Simulation summary

## the aqueous conversion of [Mo(C2O4)(OH)2(H2O)2] (distorted octahedral, triplet, ligand bound by 2 carboxyl O) to [MoO(C2O4)(H2O)3] (octahedral, singlet, ligand bound by 2 carboxyl O), balanced by liquid water; ligand, in any protonation state: oxalate
r2SCAN-D4/SMD//B3LYP-D4 with no outer waters results
remark: not checked against measurements
standard Gibbs energy change at 25 °C: 31.9 kJ/mol